Computed values

According to r2SCAN, CuSnO(AsO4) in C2/c has a σ_abs/V for a small spherical nanoparticle in water at λ = 400–700 nm of 5.5 μm²/μm³ and a σ_abs/V for a small spherical nanoparticle in water at λ = 700–1350 nm of 4.6 μm²/μm³.
According to r2SCAN, Sr2Rh5As4 in Fmmm has a σ_abs/V for a small spherical nanoparticle in water at λ = 400–700 nm of 18 μm²/μm³ and a σ_abs/V for a small spherical nanoparticle in water at λ = 700–1350 nm of 7.2 μm²/μm³.
At the r2SCAN level, Mg2AgZn3 in R-3m, no. 166 shows a σ_abs/V for a small spherical nanoparticle in water at λ = 400–700 nm of 8.3 μm²/μm³ and a σ_abs/V for a small spherical nanoparticle in water at λ = 700–1350 nm of 2.6 μm²/μm³.
At the r2SCAN level, Sr2Pt4ZnGe3 in P-4m2, no. 115 shows a σ_abs/V for a small spherical nanoparticle in water at λ = 400–700 nm of 25 μm²/μm³ and a σ_abs/V for a small spherical nanoparticle in water at λ = 700–1350 nm of 6.7 μm²/μm³.
According to r2SCAN, NbPd6Au2 in P4_2/mnm, no. 136 has a σ_abs/V for a small spherical nanoparticle in water at λ = 400–700 nm of 10 μm²/μm³ and a σ_abs/V for a small spherical nanoparticle in water at λ = 700–1350 nm of 3.4 μm²/μm³.
At the r2SCAN level, Sc3Mg2Pd in Cmmm, no. 65 shows a σ_abs/V for a small spherical nanoparticle in water at λ = 400–700 nm of 27 μm²/μm³ and a σ_abs/V for a small spherical nanoparticle in water at λ = 700–1350 nm of 6.6 μm²/μm³.
At the r2SCAN level, BaRu4Sn6 in I-42m, no. 121 shows a σ_abs/V for a small spherical nanoparticle in water at λ = 400–700 nm of 9.1 μm²/μm³ and a σ_abs/V for a small spherical nanoparticle in water at λ = 700–1350 nm of 4.0 μm²/μm³.
At the r2SCAN level, Ca3CrN3 in P6_3/m, no. 176 shows a σ_abs/V for a small spherical nanoparticle in water at λ = 400–700 nm of 14 μm²/μm³ and a σ_abs/V for a small spherical nanoparticle in water at λ = 700–1350 nm of 5.2 μm²/μm³.